Crystal; System; Theory; Remark; Classical capture barrier from the configuration-coordinate curves (electron capture at charge -1) [eV]
m-HfO2; Hf vacancy defect (VHf), net spin moment: 1 μB for charge -1, 0 μB for charge -2, metastable defect configuration for charge -2; r2SCAN meta-GGA; "one charge is never the lowest (negative U); one vibration describes it poorly; such barriers missed their lab check, and real ones can be far lower"; 0.43